With r²SCAN, we obtain for the (010) facet of cerium hafnium oxide CeHf7O16 (P1) a surface energy of 1.3 J/m2.
With r²SCAN, we obtain for Al2O3 (R-3) a net moment of 0.0 μB/atom.
With r²SCAN, we obtain for Sc2TiO5 (Cmc21) a net moment of 0.0 μB/atom.
With r²SCAN, we obtain for the ScGeO(100) surface (P4/nmm) a work function of 3.8 eV.